DFT results

| compound | system | method | remark | shift of the vacuum level from the unmodified surface, relative to the potential deep in the slab [eV] |
|---|---|---|---|---|
| NH2/H-terminated GaN(10-10) (NH2 on every top Ga, H on every top N) with 8.1 HF nm⁻² adsorbed | 0.99 nm² cell | HSE06//r2SCAN+rVV10 | - | -0.86 |
| initially bare diamond(100), with symmetric dimers (2×1), after adsorbing 1.0 HCl per nm² | 1.01 nm² cell | r2SCAN+rVV10 | r2SCAN+rVV10's magnetism here may be an artefact; this method missed its lab check on level shifts | -0.09 |
| O adsorbed on clean GaAs(110), coverage 17.7 nm⁻² | 1.35 nm² cell | rev-vdW-DF2//r2SCAN+rVV10 | a rebuilt layer, which a real surface needn't reach; r2SCAN+rVV10 missed its lab check on level shifts | 0.21 |
| hexagonal La2O3 (0001), bare before modification, with 7.5 O/nm² substituted by 2 Cl each | 1.20 nm² cell | HSE06//r2SCAN+rVV10 | a rebuilt layer, which a real surface needn't reach | 1.67 |